According to mBJ, Zn2Be2MgS5 in R3m has a hole conductivity effective mass (directional harmonic mean) of 0.705 m0.